First-principles data

With PBEsol ΔSCF on r2SCAN+rVV10 geometries, we obtain for an O atom (in MoO2; bonded to Mo, and to 2 Mo of the surface) of the adsorbed product of the step MoO2Cl* → MoO2* + Cl* (earlier: MoO2Cl2 dissociates at its bond to Cl) on clean Mo(110) (surface coverage 0.89 nm⁻²) (remark: not checked against measurements; the product may have lower forms) an O 1s BE shift (after adding the work function of the surface without adsorbates, reference: O attached to Mo in MoO2Cl2 vapor) of -3.22 eV.

With RPBE ΔSCF on r2SCAN+rVV10 geometries, we obtain for an O atom (bonded to C) of intact adsorbed CO on Ru(0001), with a quarter layer of O in hcp hollows (2×2) (coverage 0.99 per nm²) (remark: not checked against measurements) an O 1s BE shift (after adding the work function of the surface without adsorbates, reference: O attached to C in CO vapor) of -5.72 eV.

With r2SCAN ΔSCF, we obtain for Hf on Si's site next to interstitial H in alpha-quartz SiO2 (P3221) (charge -1, atom: O with 1 Si at 1.63 Å and 1 Hf at 1.99 Å, 2.0 Å from the defect) (remark: such values missed their lab check) an O 1s XPS chemical shift relative to the defect-free host of -3.10 eV, an initial-state contribution to the O 1s core-level shift relative to the perfect crystal of -2.29 eV and a final-state term of the O 1s CLS (referenced to the defect-free bulk) of -0.81 eV.

With LAK ΔSCF on r2SCAN geometries, we obtain for an O atom (neighbours Zn at 1.87 Å (which has 3 O), Ga at 1.87 Å (5 O), In at 2.08 Å (5 O); 2.66 Å from the defect) at an O vacancy holding one H (charge +1; as H on metal; the missing O was bonded to 3 In and 1 Zn; nearest metals Zn at 2.0 Å, In at 2.2 Å, In at 2.5 Å, In at 2.5 Å and In at 3.6 Å) in amorphous mixed oxide of indium, gallium and zinc in the atomic proportions 3:1:2 (remark: not checked against measurements; a learned potential made the glass; without the cell's charged background, about 0.2 eV higher per unit of positive charge) an O 1s core-level binding energy shift relative to the O average in the defect-free film of 0.07 eV.

With LAK ΔSCF on r2SCAN geometries, we obtain for an O atom (neighbours Ga at 1.93 Å (which has 4 O), Ga at 1.96 Å (4 O), Ga at 1.97 Å (4 O), Ga at 2.13 Å (5 O); 2.21 Å from the defect) at an O vacancy (charge +2; the missing O was bonded to 2 Ga and 1 Zn; nearest metals Ga at 1.8 Å, Zn at 2.0 Å, Ga at 2.1 Å, Ga at 3.3 Å and Ga at 3.7 Å) in amorphous InGaZnO4 with a low mass density of 5.53 g cm⁻³ (remark: not checked against measurements; a learned potential made the glass; without the cell's charged background, about 0.2 eV higher per unit of positive charge) an O 1s core-level binding energy shift relative to the O average in the defect-free film of 1.55 eV.

Calculations on an O atom (bonded to 2 Si at 1.63 to 1.64 Å with an angle of 138°; 3.4 Å from the defect's centre; 0.1 Å into the Si from the interface) at a Si dangling bond (backed by three Si, a centre of the Pb family) (charge -1; 1.1 Å into the Si from the interface) in a stack of SiO2/Si(001) (model 4) with HSE06 ΔSCF (remark: atoms' shifts narrowly missed their lab check; one small model of the interface) yield a ΔE_B(O 1s) relative to the same atom in the defect-free system of -0.80 eV.

Calculations on an O atom (bonded to 3 Hf at 2.09 to 2.33 Å and 1 Ta at 2.10 Å; 2.0 Å into the amorphous HfO2 from the electrode's outer plane) in a stack of TaN(001)/amorphous HfO2/TaN(001) with an excess of 4.8 O atoms nm⁻² with LAK ΔSCF on r2SCAN geometries (remark: atoms' shifts narrowly missed their lab check; one small model of the interface; the stack has a lower, rebuilt form; the shift's zero is unsure by a few tenths of an eV) yield a core-level shift (CLS) of O 1s from its mean binding energy in amorphous HfO2 between 3 and 5.5 Å from the metal of 0.00 eV.

With r2SCAN ΔSCF on r2SCAN+rVV10 geometries, we obtain for an O atom (bonded to H and C, and to W of the surface) of intact adsorbed EtCOOH on bare W(110) (coverage 0.88 per nm²) (remark: not checked against measurements) a core-level O 1s binding-energy shift (relative to O bonded to H and C in gaseous EtCOOH, after adding the adsorbate-free surface's work function) of -1.79 eV, an initial-state part of the O 1s shift (relative to O bonded to H and C in gaseous EtCOOH, after adding the adsorbate-free surface's work function) of 1.49 eV and a final-state (screening) part of the O 1s shift (relative to O bonded to H and C in gaseous EtCOOH, after adding the adsorbate-free surface's work function) of -3.28 eV.

With LAK ΔSCF on r2SCAN geometries, we obtain for an O atom (neighbours Ga at 1.94 Å (which has 5 O), Ga at 2.00 Å (5 O), In at 2.18 Å (5 O), In at 2.22 Å (6 O)) in amorphous mixed oxide of indium, gallium and zinc in the atomic proportions 4:2:3 (quenched structure 1, no defects) (remark: not checked against measurements; a learned potential made the glass) an O 1s core-level binding energy shift relative to the O average in the defect-free film of 0.03 eV.

Calculations on an O atom (neighbours Ga at 1.83 Å (which has 4 O), Zn at 1.93 Å (4 O), Zn at 2.02 Å (4 O), Zn at 2.19 Å (5 O)) in amorphous mixed oxide of indium, gallium and zinc in the atomic proportions 2:3:1 (quenched structure 2, no defects) with HSE06 ΔSCF on r2SCAN geometries (remark: not checked against measurements; a learned potential made the glass) yield an O 1s core-level binding energy shift relative to the O average in the defect-free film of 0.65 eV.

With HSE06 ΔSCF on r2SCAN geometries, we obtain for an O atom (of a hydroxyl; neighbours In at 2.23 Å (which has 6 O), In at 2.25 Å (6 O), In at 2.36 Å (6 O); H at 0.989 Å; 0.99 Å from the defect) at interstitial H (charge +1; as a hydroxyl; nearest metals In at 2.6 Å, In at 2.7 Å, In at 2.8 Å, In at 2.9 Å and In at 3.0 Å) in a-InGaO (In:Ga = 3:1) (remark: a learned potential made the glass; includes a lasting rearrangement of the glass; without the cell's charged background, about 0.2 eV higher per unit of positive charge) an O 1s core-level binding energy shift relative to the O average in the defect-free film of 1.17 eV.

With LAK ΔSCF on r2SCAN geometries, we obtain for an O atom (bonded to 1 Al at 1.87 Å and 2 Hf at 2.10 to 2.11 Å; bonded to the added Al; 2.0 Å into the amorphous HfO2 from the electrode's outer plane) at Al on Ti's site (in the electrode's outer plane) in a stack of Ti3AlC(001)/a-HfO2/Ti3AlC(001) stack (remark: atoms' shifts narrowly missed their lab check; one small model of the interface; the stack's own moments are left out) a ΔE_B(O 1s) relative to the same atom in the defect-free system of 0.13 eV.